Simulation summary

BP:C (F-43m, N_C = 6.7×10²⁰ cm⁻³, 1.56% of B sites), regularly spaced neutral dopants, constrained to the pristine r2SCAN cell, no SO coupling; HSE06 on r2SCAN geometries (remark: not checked against measurements); root-mean-square matrix element for electron scattering by dopants, multiplied by the cell volume, at wavevector transfer 0.69 Å⁻¹ and 0.04 eV from the band edge: 79 eV Å³
As-substituted Si$_3$Ge (P-4m2, 0.521% of Si atoms replaced, dopant density 1.9×10²⁰ cm⁻³), chemically ordered alloy, neutral supercell dopants, site coordinated by 2 Si + 2 Ge, host r2SCAN lattice constants, mm2 site symmetry, SOC neglected; LAK on r2SCAN geometries (remark: not checked against measurements; another form is close in energy, and other methods may prefer it); root-mean-square matrix element for electron scattering by dopants, multiplied by the cell volume, at wavevector transfer 0.40 Å⁻¹ and 0.20 eV from the band edge: 57 eV Å³
GaAs:Y (F-43m, N_Y = 6.9×10²⁰ cm⁻³, 3.12% of Ga sites), regularly spaced neutral dopants, constrained to the pristine r2SCAN cell, no SO coupling; TASK on r2SCAN geometries (remark: not checked against measurements); root-mean-square matrix element for electron scattering by dopants, multiplied by the cell volume, at wavevector transfer 0.96 Å⁻¹ and 0.42 eV from the band edge: 55 eV Å³
Ce_Zn-doped MgZnO$_2$ (Pmc2_1, 3.12% of Zn sites, 6.6×10^20 cm^-3), ordered alloy, periodic dopants in charge state q = 0, undoped lattice parameters from r2SCAN, w/o SOC; LAK on r2SCAN geometries (remark: not checked against measurements); root-mean-square matrix element for electron scattering by dopants, multiplied by the cell volume, at wavevector transfer 0.56 Å⁻¹ and 0.78 eV from the band edge: 72 eV Å³
ZnSe:Al (F-43m, N_Al = 6.9×10²⁰ cm⁻³, 3.12% of Zn sites), regularly spaced neutral dopants, constrained to the pristine r2SCAN cell, no SO coupling; HSE06 on r2SCAN geometries (remark: not checked against measurements); root-mean-square matrix element for electron scattering by dopants, multiplied by the cell volume, at wavevector transfer 0.55 Å⁻¹ and 1.38 eV from the band edge: 48 eV Å³
Zn$_2$SnO$_4$ (P$_{4122}$) with 3.12% of the Zn atoms replaced by Hf (7.7×10²⁰ cm⁻³), uncharged dopants in a regular array, each next to 6 oxygen atoms, r2SCAN lattice as before doping, SOC ignored; r2SCAN meta-GGA (remark: not checked against measurements); root-mean-square matrix element for electron scattering by dopants, multiplied by the cell volume, at wavevector transfer 0.63 Å⁻¹ and 1.11 eV from the band edge: 59 eV Å³
Zr-doped rutile GeO$_2$ (P42/mnm) with 6.25% of the Ge sites substituted (2.2×10²¹ cm⁻³), regularly spaced neutral dopants, constrained to the pristine r2SCAN cell, no SO coupling; TASK on r2SCAN geometries (remark: not checked against measurements); root-mean-square matrix element for electron scattering by dopants, multiplied by the cell volume, at wavevector transfer 0.90 Å⁻¹ and 1.89 eV from the band edge: 19 eV Å³
cubic BN (F-43m) with Se on 3.12% of the N sites (2.7×10²¹ cm⁻³), periodic array of neutral dopants, at the undoped r2SCAN lattice, no spin-orbit coupling; r2SCAN meta-GGA (remark: not checked against measurements); root-mean-square matrix element for electron scattering by dopants, multiplied by the cell volume, at wavevector transfer 1.74 Å⁻¹ and 0.00 eV from the band edge: 51 eV Å³
crystalline ZnSe (F-43m) containing 6.25 Br_Se impurities per hundred Se sites (1.4×10²¹ cm⁻³), regularly spaced neutral dopants, constrained to the pristine r2SCAN cell, no SO coupling; HSE06 on r2SCAN geometries (remark: not checked against measurements); root-mean-square matrix element for electron scattering by dopants, multiplied by the cell volume, at wavevector transfer 1.11 Å⁻¹ and 1.25 eV from the band edge: 27 eV Å³
P6_3mc ZnO with a substitutional Nb_Zn concentration of 5.9×10²⁰ cm⁻³ (1.39% of Zn sites), neutral dopant superlattice, lattice fixed at the undoped r2SCAN value, C$_s$ site, without SOC; LAK on r2SCAN geometries (remark: not checked against measurements; another form is close in energy, and other methods may prefer it); root-mean-square matrix element for electron scattering by dopants, multiplied by the cell volume, at wavevector transfer 0.40 Å⁻¹ and 0.54 eV from the band edge: 48 eV Å³
wurtzite CdS (P63mc) with Br on 1.39% of the S sites (2.8×10²⁰ cm⁻³), periodic array of neutral dopants, at the undoped r2SCAN+rVV10 lattice, no spin-orbit coupling; TASK on r2SCAN geometries (remark: not checked against measurements); root-mean-square matrix element for electron scattering by dopants, multiplied by the cell volume, at wavevector transfer 0.31 Å⁻¹ and 0.46 eV from the band edge: 180 eV Å³
anatase TiO2 (I41/amd) with H on 3.12% of the O sites (1.8×10²¹ cm⁻³), periodic array of neutral dopants, at the undoped r2SCAN lattice, no spin-orbit coupling; TASK on r2SCAN geometries (remark: not checked against measurements); root-mean-square matrix element for electron scattering by dopants, multiplied by the cell volume, at wavevector transfer 0.66 Å⁻¹ and 0.12 eV from the band edge: 10 eV Å³
2H-MoS2 (P63/mmc) with Te on 6.25% of the S sites (2.3×10²¹ cm⁻³), bulk layered crystal, periodic array of neutral dopants, at the undoped r2SCAN+rVV10 lattice, no spin-orbit coupling; r2SCAN on r2SCAN+rVV10 geometries (remark: not checked against measurements); root-mean-square matrix element for electron scattering by dopants, multiplied by the cell volume, at wavevector transfer 1.14 Å⁻¹ and 0.02 eV from the band edge: 15 eV Å³
Hf_Ga-doped α-Ga$_2$O$_3$ (R-3c) at 3.12% Ga-site occupancy (1.3×10^21 cm^-3), regularly spaced neutral dopants, constrained to the pristine r2SCAN cell, no SO coupling; TASK on r2SCAN geometries (remark: not checked against measurements); root-mean-square matrix element for electron scattering by dopants, multiplied by the cell volume, at wavevector transfer 0.70 Å⁻¹ and 1.31 eV from the band edge: 38 eV Å³
cubic SrTiO$_3$ (Pm-3m) with F at 4.17% of the O positions and a dopant density of 2.1 × 10²¹ /cm³, regularly spaced neutral dopants, constrained to the pristine r2SCAN cell, no SO coupling; LAK on r2SCAN geometries (remark: not checked against measurements; forms that distort the whole host were lower); root-mean-square matrix element for electron scattering by dopants, multiplied by the cell volume, at wavevector transfer 0.80 Å⁻¹ and 0.09 eV from the band edge: 13 eV Å³
rhombohedral InGaZnO$_4$ (R3m) with Mn substituting for 11.1% of the Zn (1.4×10²¹ dopants per cm³), crystal with separate Ga and Zn layers, neutral dopants in a periodic supercell, undoped r2SCAN lattice parameters, without SOC; r2SCAN meta-GGA (remark: not checked against measurements); root-mean-square matrix element for electron scattering by dopants, multiplied by the cell volume, at wavevector transfer 0.73 Å⁻¹ and 1.51 eV from the band edge: 14 eV Å³
Zn$_2$SnO$_4$ (P$_{4122}$) with Cl replacing 3.12% of the O atoms, i.e. 1.5×10²¹ Cl atoms per cm³, neutral dopants in a periodic cell, adjacent to 3 Zn and 1 Sn, pure-host r2SCAN lattice, point group 1 at the site, spin-orbit coupling excluded; r2SCAN meta-GGA (remark: not checked against measurements); root-mean-square matrix element for electron scattering by dopants, multiplied by the cell volume, at wavevector transfer 0.81 Å⁻¹ and 1.69 eV from the band edge: 15 eV Å³
cubic SrTiO$_3$ (Pm-3m) with F at 2.08% of the O positions and a dopant density of 1.0 × 10²¹ /cm³, regularly spaced neutral dopants, constrained to the pristine r2SCAN cell, no SO coupling; r2SCAN meta-GGA (remark: not checked against measurements; forms that distort the whole host were lower); root-mean-square matrix element for electron scattering by dopants, multiplied by the cell volume, at wavevector transfer 0.80 Å⁻¹ and 0.09 eV from the band edge: 3 eV Å³
InAlP$_2$, P-4m2 phase, with 1.56% of P replaced by S (3.4 × 10^20 cm^-3), ordered alloy, periodic dopants in charge state q = 0, undoped lattice parameters from r2SCAN, w/o SOC; r2SCAN meta-GGA (remark: not checked against measurements); root-mean-square matrix element for electron scattering by dopants, multiplied by the cell volume, at wavevector transfer 1.11 Å⁻¹ and 0.14 eV from the band edge: 98 eV Å³
Cl-doped rutile GeO$_2$ (P42/mnm) with 2.08% of the O sites substituted (1.5×10²¹ cm⁻³), regularly spaced neutral dopants, constrained to the pristine r2SCAN cell, no SO coupling; TASK on r2SCAN geometries (remark: not checked against measurements); root-mean-square matrix element for electron scattering by dopants, multiplied by the cell volume, at wavevector transfer 0.73 Å⁻¹ and 1.54 eV from the band edge: 72 eV Å³
BP:O (F-43m, N_O = 6.7×10²⁰ cm⁻³, 1.56% of P sites), neutral dopant in a 3m configuration, repeated periodically, cell clamped at the dopant-free r2SCAN lattice, SO coupling ignored; TASK on r2SCAN geometries (remark: not checked against measurements); root-mean-square matrix element for electron scattering by dopants, multiplied by the cell volume, at wavevector transfer 0.69 Å⁻¹ and 0.04 eV from the band edge: 94 eV Å³
rhombohedral InGaZnO$_4$ (R3m) with Mn substituting for 11.1% of the In (1.4×10²¹ dopants per cm³), crystal with separate Ga and Zn layers, neutral dopants in a periodic supercell, undoped r2SCAN lattice parameters, without SOC; LAK on r2SCAN geometries (remark: not checked against measurements); root-mean-square matrix element for electron scattering by dopants, multiplied by the cell volume, at wavevector transfer 0.73 Å⁻¹ and 1.51 eV from the band edge: 27 eV Å³
InAs:Y (F-43m, N_Y = 5.6×10²⁰ cm⁻³, 3.12% of In sites), neutral dopants in a periodic supercell, lattice constants fixed at the undoped r2SCAN+rVV10 values, without SOC; HSE06 on r2SCAN geometries (remark: not checked against measurements); root-mean-square matrix element for electron scattering by dopants, multiplied by the cell volume, at wavevector transfer 0.90 Å⁻¹ and 1.27 eV from the band edge: 110 eV Å³
Se-doped 2H-MoS$_2$ (P63/mmc, 6.25% of S sites substituted, 2.3×10²¹ cm⁻³), bulk layered material, ordered neutral dopants, lattice constants fixed at pristine r2SCAN+rVV10 values, SOC neglected; r2SCAN on r2SCAN+rVV10 geometries (remark: not checked against measurements); root-mean-square matrix element for electron scattering by dopants, multiplied by the cell volume, at wavevector transfer 1.14 Å⁻¹ and 0.02 eV from the band edge: 6 eV Å³